Calculated properties

silanol-terminated SiO2 (α-cristobalite, (101) face) with 4.9 single ≡Si–OH sites per nm², C atom (bonded to 3 H and C; one of 6 alike) of intact adsorbed Ga(iPr)3, coverage = 0.61/nm2 by r²SCAN ΔSCF on r²SCAN+rVV10 geometries (remark: its lab check passed, but had no case like this) -> C 1s binding energy (referenced to the vacuum level of the adsorbate-free surface, calibrated to one measured line) 289.38 eV
hydroxylated (-111) surface of monoclinic HfO2 with 2.3 terminal and 2.3 bridging OH groups per nm², C atom (bonded to O and Co; C-O 1.16 Å, C-Co 1.73 Å) of intact adsorbed Co(CO)3(NO), coverage = 0.76/nm2 by r²SCAN ΔSCF on r²SCAN+rVV10 geometries (remark: its lab check passed, but had no case like this; a bond of the surface opens; less sure, as electrons probably drifted into a level that the hole pulls down) -> C 1s binding energy (referenced to the vacuum level of the adsorbate-free surface, calibrated to one measured line) 292.05 eV